crystal & case & theory & remark & energy of the transition state less that on the clean surface, both relative to the gas [eV] \\
\hline
N2O* → NO* + N* on Ru(0001) with 1.3 1,5-cyclooctadiene molecules per nm² preadsorbed & 1.59 nm² cell, cod: 1,5-cyclooctadiene & RPBE//rev-vdW-DF2 & the clean surface's value is doubtful; the clean surface's cell may differ in width & 0.08 \\